Computed values

Q: What does r2SCAN give for an O atom (bonded to 2 Ga and 1 Zn; to 3 Ga and 1 Zn without the defect; 3.05 Å from the defect) at an O vacancy (charge 0; the missing O was bonded to 2 Ga and 1 Zn; nearest metals Ga at 1.2 Å, Ga at 1.7 Å, Zn at 2.7 Å, Ga at 3.1 Å and Zn at 3.3 Å) in a-GaZnO (Ga:Zn = 1:1) (remark: not checked against measurements; a learned potential made the glass; with the core hole its sign may differ)?
A: The initial-state O 1s binding-energy shift (relative to its element's mean in the defect-free film) is -0.08 eV and the initial-state O 1s binding-energy shift (relative to the same atom without the defect) is -0.41 eV.

Q: What does r2SCAN give for an O atom (bonded to 2 In and 1 Ga; to 3 In and 1 Ga without the defect; 2.77 Å from the defect) at interstitial H (charge -1; as a hydroxyl; nearest metals Ga at 2.3 Å, Ga at 2.6 Å, In at 2.6 Å, In at 2.9 Å and Ga at 3.1 Å) in a-InGaO (In:Ga = 1:1) (remark: not checked against measurements; a learned potential made the glass; metals trap two of the electrons, and in HSE06 such forms are almost never as stable as charge +1; includes a lasting rearrangement of the glass; without the cell's charged background, about 0.2 eV higher per unit of positive charge; with the core hole its sign may differ)?
A: The initial-state O 1s binding-energy shift (relative to its element's mean in the defect-free film) is -0.20 eV and the initial-state O 1s binding-energy shift (relative to the same atom without the defect) is -0.49 eV.

Task: estimate the r2SCAN result for an O atom (bonded to 1 Ga and 3 Zn; 2.87 Å from the defect) at interstitial H (charge -1; as a hydroxyl; nearest metals Ga at 2.4 Å, Zn at 2.5 Å, In at 2.6 Å, Zn at 2.8 Å and Zn at 2.8 Å) in amorphous oxide with a metal composition of In:Ga:Zn = 1:3:2 (remark: not checked against measurements; a learned potential made the glass; metals trap two of the electrons, and in HSE06 such forms are almost never as stable as charge +1; without the cell's charged background, about 0.2 eV higher per unit of positive charge; with the core hole its sign may differ).
Answer: initial-state O 1s binding-energy shift (relative to its element's mean in the defect-free film) 0.44 eV and initial-state O 1s binding-energy shift (relative to the same atom without the defect) 0.14 eV

Q: What does r2SCAN give for an O atom (bonded to 2 Ga and 1 Zn; 3.73 Å from the defect) at interstitial H (charge +1; as a hydroxyl; nearest metals Ga at 2.4 Å, Zn at 2.6 Å, Ga at 2.6 Å, Zn at 3.1 Å and Ga at 3.1 Å) in amorphous Ga-Zn oxide (Ga:Zn = 5:1) (remark: not checked against measurements; a learned potential made the glass; includes a lasting rearrangement of the glass; without the cell's charged background, about 0.2 eV higher per unit of positive charge; with the core hole its sign may differ)?
A: The initial-state O 1s binding-energy shift (relative to its element's mean in the defect-free film) is 0.48 eV and the initial-state O 1s binding-energy shift (relative to the same atom without the defect) is 0.16 eV.

Task: estimate the r2SCAN result for an O atom (bonded to 1 Ga and 2 Zn; 3.27 Å from the defect) at interstitial H (charge -1; as H on metal; nearest metals Ga at 1.5 Å, Ga at 3.3 Å, Zn at 3.3 Å, Ga at 3.3 Å and Ga at 3.4 Å) in amorphous Ga-Zn oxide (Ga:Zn = 2:1) (remark: not checked against measurements; a learned potential made the glass; usually not the lowest form at this charge; includes a lasting rearrangement of the glass; without the cell's charged background, about 0.2 eV higher per unit of positive charge; with the core hole its sign may differ).
Answer: initial-state O 1s binding-energy shift (relative to its element's mean in the defect-free film) -0.47 eV and initial-state O 1s binding-energy shift (relative to the same atom without the defect) -0.04 eV

Task: estimate the r2SCAN result for an O atom (bonded to 4 In; 2.66 Å from the defect) at an O vacancy holding two H (charge +2; as one H on metal and a hydroxyl; the missing O was bonded to 4 In; nearest metals In at 1.9 Å, In at 2.0 Å, In at 2.4 Å, In at 2.6 Å and In at 3.3 Å) in a-InZnO (In:Zn = 2:1) (remark: not checked against measurements; a learned potential made the glass; includes a lasting rearrangement of the glass; without the cell's charged background, about 0.2 eV higher per unit of positive charge; with the core hole its sign may differ).
Answer: initial-state O 1s binding-energy shift (relative to its element's mean in the defect-free film) 0.39 eV and initial-state O 1s binding-energy shift (relative to the same atom without the defect) 0.14 eV

Q: What does r2SCAN give for an O atom (bonded to 3 In; 2.69 Å from the defect) at interstitial H (charge +1; as a hydroxyl; nearest metals In at 2.6 Å, In at 2.7 Å, In at 2.8 Å, In at 2.9 Å and In at 3.1 Å) in a-InZnO (In:Zn = 5:1) (remark: not checked against measurements; a learned potential made the glass; without the cell's charged background, about 0.2 eV higher per unit of positive charge; with the core hole its sign may differ)?
A: The initial-state O 1s binding-energy shift (relative to its element's mean in the defect-free film) is -0.44 eV and the initial-state O 1s binding-energy shift (relative to the same atom without the defect) is 0.00 eV.

Q: What does r2SCAN give for an O atom (bonded to 2 In and 1 Ga; 2.75 Å from the defect) at an O vacancy holding one H (charge +1; as H on metal; the missing O was bonded to 2 In and 1 Ga; nearest metals Ga at 1.7 Å, In at 2.1 Å, In at 2.3 Å, Ga at 3.4 Å and Ga at 3.5 Å) in a-InGaO (In:Ga = 1:2) (remark: not checked against measurements; a learned potential made the glass; without the cell's charged background, about 0.2 eV higher per unit of positive charge; with the core hole its sign may differ)?
A: The initial-state O 1s binding-energy shift (relative to its element's mean in the defect-free film) is -0.01 eV and the initial-state O 1s binding-energy shift (relative to the same atom without the defect) is 0.18 eV.

Q: What does r2SCAN give for an O atom (bonded to 1 In, 1 Ga and 2 Zn; 3.64 Å from the defect) at an O vacancy (charge +2; the missing O was bonded to 1 In, 1 Ga and 2 Zn; nearest metals Zn at 1.9 Å, Ga at 2.0 Å, Zn at 2.4 Å, In at 2.5 Å and Ga at 3.2 Å) in non-crystalline InGaZnO4 (remark: not checked against measurements; a learned potential made the glass; without the cell's charged background, about 0.2 eV higher per unit of positive charge; with the core hole its sign may differ)?
A: The initial-state O 1s binding-energy shift (relative to its element's mean in the defect-free film) is 0.36 eV and the initial-state O 1s binding-energy shift (relative to the same atom without the defect) is -0.30 eV.

Q: What does r2SCAN give for an O atom (bonded to 3 Ga and 1 Zn; to 3 Ga without the defect; 3.95 Å from the defect) at an O vacancy holding two H (charge +2; as one H on metal and a hydroxyl; the missing O was bonded to 1 In, 1 Ga and 1 Zn; nearest metals Ga at 2.0 Å, In at 2.2 Å, Zn at 2.2 Å, Ga at 3.2 Å and Ga at 3.8 Å) in amorphous oxide with a metal composition of In:Ga:Zn = 1:4:1 (remark: not checked against measurements; a learned potential made the glass; without the cell's charged background, about 0.2 eV higher per unit of positive charge; with the core hole its sign may differ)?
A: The initial-state O 1s binding-energy shift (relative to its element's mean in the defect-free film) is 0.04 eV and the initial-state O 1s binding-energy shift (relative to the same atom without the defect) is 0.21 eV.

Task: estimate the r2SCAN result for an O atom (bonded to 1 In, 1 Ga and 2 Zn; 3.20 Å from the defect) at an O vacancy (charge 0; the missing O was bonded to 2 In, 1 Ga and 1 Zn; nearest metals In at 2.3 Å, In at 2.4 Å, Zn at 2.5 Å, Ga at 3.0 Å and Zn at 3.2 Å) in amorphous oxide with a metal composition of In:Ga:Zn = 2:1:3 (remark: not checked against measurements; a learned potential made the glass; with the core hole its sign may differ).
Answer: initial-state O 1s binding-energy shift (relative to its element's mean in the defect-free film) 0.34 eV and initial-state O 1s binding-energy shift (relative to the same atom without the defect) 0.17 eV

Q: What does r2SCAN give for an O atom (bonded to 2 In and 2 Zn; 2.53 Å from the defect) at an O vacancy holding one H (charge -1; as H on metal; the missing O was bonded to 1 In, 1 Ga and 2 Zn; nearest metals Ga at 1.8 Å, Zn at 1.8 Å, In at 2.4 Å, Zn at 2.4 Å and Ga at 2.6 Å) in amorphous oxide with a metal composition of In:Ga:Zn = 3:2:1 (remark: not checked against measurements; a learned potential made the glass; it may ionize in a larger cell; metals trap two of the electrons, and in HSE06 such forms are almost never as stable as charge +1; without the cell's charged background, about 0.2 eV higher per unit of positive charge; with the core hole its sign may differ)?
A: The initial-state O 1s binding-energy shift (relative to its element's mean in the defect-free film) is 0.11 eV and the initial-state O 1s binding-energy shift (relative to the same atom without the defect) is 0.23 eV.

Q: What does r2SCAN give for an O atom (bonded to 1 In and 2 Ga; 3.74 Å from the defect) at an O vacancy (charge 0; the missing O was bonded to 3 Ga; nearest metals Ga at 1.5 Å, Ga at 1.5 Å, Ga at 3.4 Å, Ga at 3.7 Å and Ga at 3.7 Å) in amorphous In-Ga oxide (In:Ga = 1:5) (remark: not checked against measurements; a learned potential made the glass; includes a lasting rearrangement of the glass; with the core hole its sign may differ)?
A: The initial-state O 1s binding-energy shift (relative to its element's mean in the defect-free film) is 0.34 eV and the initial-state O 1s binding-energy shift (relative to the same atom without the defect) is 0.74 eV.

Task: estimate the r2SCAN result for an O atom (bonded to 1 In and 2 Ga; 3.83 Å from the defect) at interstitial H (charge -1; as a hydroxyl; nearest metals Ga at 2.4 Å, In at 2.5 Å, In at 2.6 Å, In at 2.6 Å and In at 2.9 Å) in a-InGaO (In:Ga = 2:1) (remark: not checked against measurements; a learned potential made the glass; it may ionize in a larger cell; metals trap two of the electrons, and in HSE06 such forms are almost never as stable as charge +1; without the cell's charged background, about 0.2 eV higher per unit of positive charge; with the core hole its sign may differ).
Answer: initial-state O 1s binding-energy shift (relative to its element's mean in the defect-free film) 0.40 eV and initial-state O 1s binding-energy shift (relative to the same atom without the defect) -0.03 eV

Q: What does r2SCAN give for an O atom (bonded to 3 Ga; 2.48 Å from the defect) at an O vacancy holding two H (charge 0; as two H on metals; the missing O was bonded to 1 In and 2 Ga; nearest metals In at 1.9 Å, Ga at 2.0 Å, Ga at 2.5 Å, Ga at 3.2 Å and Ga at 3.6 Å) in amorphous In-Ga-Zn oxide (In:Ga:Zn = 2:3:1) (remark: not checked against measurements; a learned potential made the glass; includes a lasting rearrangement of the glass; with the core hole its sign may differ)?
A: The initial-state O 1s binding-energy shift (relative to its element's mean in the defect-free film) is 0.16 eV and the initial-state O 1s binding-energy shift (relative to the same atom without the defect) is -0.30 eV.

Task: estimate the r2SCAN result for an O atom (bonded to 2 In and 1 Ga; to 2 In and 2 Ga without the defect; 2.32 Å from the defect) at an O vacancy (charge +2; the missing O was bonded to 2 In and 2 Ga; nearest metals Ga at 2.2 Å, Ga at 2.3 Å, In at 2.3 Å, In at 2.4 Å and Ga at 3.6 Å) in amorphous In-Ga oxide (In:Ga = 3:1) (remark: not checked against measurements; a learned potential made the glass; without the cell's charged background, about 0.2 eV higher per unit of positive charge; with the core hole its sign may differ).
Answer: initial-state O 1s binding-energy shift (relative to its element's mean in the defect-free film) 0.00 eV and initial-state O 1s binding-energy shift (relative to the same atom without the defect) 0.18 eV

Task: estimate the r2SCAN result for an O atom (bonded to 3 Ga; 2.90 Å from the defect) at interstitial H (charge -1; as H on metal; nearest metals Ga at 1.6 Å, Ga at 1.8 Å, Ga at 2.8 Å, Ga at 2.8 Å and Ga at 3.0 Å) in non-crystalline Ga2O3 (remark: not checked against measurements; a learned potential made the glass; usually not the lowest form at this charge; includes a lasting rearrangement of the glass; without the cell's charged background, about 0.2 eV higher per unit of positive charge; with the core hole its sign may differ).
Answer: initial-state O 1s binding-energy shift (relative to its element's mean in the defect-free film) 0.41 eV and initial-state O 1s binding-energy shift (relative to the same atom without the defect) 0.04 eV

Task: estimate the r2SCAN result for an O atom (bonded to 3 In; 2.85 Å from the defect) at an O vacancy with one H 2.1 Å away (charge -1; as H on metal; the missing O was bonded to 3 In and 1 Zn; the metals nearest to the vacant site are In at 1.6 Å, In at 1.8 Å, Zn at 2.4 Å, In at 2.8 Å and In at 3.5 Å) in amorphous oxide with a metal composition of In:Ga:Zn = 10:1:1 (remark: not checked against measurements; a learned potential made the glass; it may ionize in a larger cell; metals trap two of the electrons, and in HSE06 such forms are almost never as stable as charge +1; without the cell's charged background, about 0.2 eV higher per unit of positive charge; with the core hole its sign may differ).
Answer: initial-state O 1s binding-energy shift (relative to its element's mean in the defect-free film) -0.30 eV and initial-state O 1s binding-energy shift (relative to the same atom without the defect) 0.14 eV

Q: What does r2SCAN give for an O atom (bonded to 1 In and 2 Ga; 2.07 Å from the defect) at an O vacancy (charge +2; the missing O was bonded to 1 In and 3 Ga; nearest metals In at 2.0 Å, Ga at 2.3 Å, Ga at 2.3 Å, Ga at 2.6 Å and Ga at 3.4 Å) in amorphous oxide with a metal composition of In:Ga:Zn = 1:2:1 (remark: not checked against measurements; a learned potential made the glass; includes a lasting rearrangement of the glass; without the cell's charged background, about 0.2 eV higher per unit of positive charge; with the core hole its sign may differ)?
A: The initial-state O 1s binding-energy shift (relative to its element's mean in the defect-free film) is 0.30 eV and the initial-state O 1s binding-energy shift (relative to the same atom without the defect) is 0.55 eV.

Task: estimate the r2SCAN result for an O atom (bonded to 2 In and 2 Zn; 2.94 Å from the defect) at an O vacancy with one H 2.5 Å away (charge -1; as H on metal; the missing O was bonded to 3 In; the metals nearest to the vacant site are In at 1.9 Å, In at 2.2 Å, In at 2.4 Å, In at 2.5 Å and Ga at 3.6 Å) in amorphous oxide with a metal composition of In:Ga:Zn = 5:1:6 (remark: not checked against measurements; a learned potential made the glass; it may ionize in a larger cell; metals trap two of the electrons, and in HSE06 such forms are almost never as stable as charge +1; includes a lasting rearrangement of the glass; without the cell's charged background, about 0.2 eV higher per unit of positive charge; with the core hole its sign may differ).
Answer: initial-state O 1s binding-energy shift (relative to its element's mean in the defect-free film) -0.15 eV and initial-state O 1s binding-energy shift (relative to the same atom without the defect) -0.17 eV

Task: estimate the r2SCAN result for an O atom (bonded to 1 Ga and 3 Zn; 3.57 Å from the defect) at an O vacancy holding two H (charge +2; as one H on metal and a hydroxyl; the missing O was bonded to 1 Ga and 3 Zn; nearest metals Ga at 1.6 Å, Zn at 2.1 Å, Zn at 2.1 Å, Zn at 2.6 Å and In at 3.4 Å) in amorphous oxide with a metal composition of In:Ga:Zn = 1:3:6 (remark: not checked against measurements; a learned potential made the glass; without the cell's charged background, about 0.2 eV higher per unit of positive charge; with the core hole its sign may differ).
Answer: initial-state O 1s binding-energy shift (relative to its element's mean in the defect-free film) 0.34 eV and initial-state O 1s binding-energy shift (relative to the same atom without the defect) 0.04 eV

Q: What does r2SCAN give for an O atom (bonded to 1 In, 1 Ga and 2 Zn; 2.79 Å from the defect) at an O vacancy holding one H (charge -1; as H on metal; the missing O was bonded to 3 In and 1 Ga; nearest metals Ga at 1.6 Å, In at 1.8 Å, In at 2.3 Å, In at 2.7 Å and In at 3.4 Å) in amorphous oxide with a metal composition of In:Ga:Zn = 3:1:1 (remark: not checked against measurements; a learned potential made the glass; metals trap two of the electrons, and in HSE06 such forms are almost never as stable as charge +1; without the cell's charged background, about 0.2 eV higher per unit of positive charge; with the core hole its sign may differ)?
A: The initial-state O 1s binding-energy shift (relative to its element's mean in the defect-free film) is -0.19 eV and the initial-state O 1s binding-energy shift (relative to the same atom without the defect) is -0.18 eV.

Q: What does r2SCAN give for an O atom (bonded to 4 In; 2.75 Å from the defect) at interstitial H (charge -1; as a hydroxyl; nearest metals In at 2.3 Å, In at 2.6 Å, In at 2.7 Å, In at 2.9 Å and In at 3.0 Å) in non-crystalline In2O3 (remark: not checked against measurements; a learned potential made the glass; metals trap two of the electrons, and in HSE06 such forms are almost never as stable as charge +1; includes a lasting rearrangement of the glass; without the cell's charged background, about 0.2 eV higher per unit of positive charge; with the core hole its sign may differ)?
A: The initial-state O 1s binding-energy shift (relative to its element's mean in the defect-free film) is 0.19 eV and the initial-state O 1s binding-energy shift (relative to the same atom without the defect) is -0.24 eV.

Q: What does r2SCAN give for an O atom (bonded to 3 In and 1 Zn; 2.83 Å from the defect) at an O vacancy (charge +2; the missing O was bonded to 2 In and 2 Zn; nearest metals Zn at 2.3 Å, In at 2.3 Å, In at 2.3 Å, Zn at 2.8 Å and Zn at 3.2 Å) in amorphous oxide with a metal composition of In:Ga:Zn = 1:1:2 (remark: not checked against measurements; a learned potential made the glass; without the cell's charged background, about 0.2 eV higher per unit of positive charge; with the core hole its sign may differ)?
A: The initial-state O 1s binding-energy shift (relative to its element's mean in the defect-free film) is 0.53 eV and the initial-state O 1s binding-energy shift (relative to the same atom without the defect) is 0.66 eV.